formula, case, functional, remark, shortest distance from the molecule's Ti to an inhibitor's H [Å], height of the precursor Ti atom above the topmost heavy atom of the undisturbed layer [Å], net Bader charge of the adsorbed molecule [e]
amorphous TiO2 with 4.1 OH per 100 Å² of surface, "tetrakis(dimethylamido)titanium adsorbed on a full inhibitor layer of acetylacetone (enol) (bound by Hacac + OH* → C5H7O2* + H2O; 2.0 per nm²), 1.46 nm² supercell", r2SCAN+rVV10, one patch of a glass that a learned potential made, 3.06, 0.2, 0.03